Calculated properties

Al(CH3)Cl2* on Al-terminated Al3Ti(110) / r2SCAN+rVV10//rev-vdW-DF2 (remark: the same calculation in rev-vdW-DF2 missed its lab check on binding energies) / ΔG_ads (harmonic approximation, 200 °C, 10 Pa): -0.58 eV / ΔG_ads (harmonic approximation, 300 °C, 10 Pa): -0.32 eV / ΔG_ads (harmonic approximation, 400 °C, 10 Pa): -0.06 eV
tetragonal (P42/nmc) ZrO2 with Y on 6.25% of the cation sites, Gd on 6.25% of the cation sites and compensating vacancies on 3.12% of the O sites, stress-free, one quasi-random Zr28Y2Gd2O62 cell / r2SCAN meta-GGA (remark: the same calculation in r2SCAN+rVV10 missed its lab check; a more distorted form of the stress-free polar phase is lower) / energy relative to the polar orthorhombic Pca2_1 phase: -46.5 meV per formula unit